Simulation summary

epsilon-Ti2N(310) surface [P42/mnm] by DFT-r2SCAN => surface energy 2.6 J/m2
CaCoTi2O6 [R3] by r²SCAN+U => heat of formation -2.9 eV per atom
CsTaN2 [I-42d] by DFT-r2SCAN => volume per atom 21 Å3/atom
SmInS3 [Pnma] by HSE06+D3 => heat of formation -1.6 eV per atom
β-Bi2O3, wavelength: 355, thickness: 2000, diameter: 50, bias: 3, gap: HSE06, bands: semilocal by AMSET (on r²SCAN's bands) => electron drift mobility in the photodiode 51.4 cm2/V·s, hole drift mobility in the photodiode 1.5 cm2/V·s
Nb2Ru4CdSn [I41/amd] by DFT-HSE06 (remark: without spin-orbit coupling) => theoretical band gap E_g 0.1 eV
Ti2CO [R-3m], spin-orbit: if heavy by linear response in r²SCAN => electron-phonon coupling constant λ 0.44
stishovite (SiO2) [P42/mnm], temperature: 600 by DFT-r2SCAN => highest principal lattice thermal conductivity (LTC) at 600 K from an r2SCAN phonon BTE calculation 50.95 W/mK, κ_L (avg., isotopically pure, 600 K, r2SCAN-BTE) 35.14 W/mK, fractional four-phonon contribution to the inverse lifetime of heat-carrying phonons at 600 K from Boltzmann transport theory at the r2SCAN level 6.0 %, Λ at κ_cum/κ_L = 0.5 (r2SCAN phonon BTE, 600 K) 14.0 nm, κ_L along a at 600 K (BTE, r2SCAN) 26.75 W/mK, lattice contribution to the thermal conductivity along b at 600 K (Boltzmann transport, r2SCAN meta-GGA) 26.75 W/mK
CaGe [Cmcm] by DFT-PBEsol => heat of formation -0.7 eV per atom
CdZn(CN2)2 [I212121] by DFT-HSE06 => theoretical band gap E_g 4.1 eV
Mg2HgSe3 [Cc] by MPB, on r²SCAN+rVV10 with the gap of HSE06 => minimum pitch between two waveguides at 1550 nm 1754 nm
Sn3GeS4 [R3] by r²SCANh (remark: without LO-TO splitting) => highest optical phonon frequency at Γ 307 cm^-1
V3Co2PN [P3m1] by DFT-r2SCAN => rigidity modulus 53 GPa, Young's modulus E 144 GPa
(NO)F·3HF [R3] by r²SCAN+rVV10 => total magnetic moment per atom 0.0 μ_B/atom
CsLiBe2I3BrCl2 [P1] by G0W0@r²SCAN => minimum over k of E_c(k) − E_v(k) in r2SCAN-based G0W0 6.72 eV, difference between the direct and fundamental band gaps (G0W0 from r2SCAN) 0.00 eV
CsNa4Ba [F-43m] by r²SCAN, from the Fermi surface => mean intraband plasma frequency 1.70 eV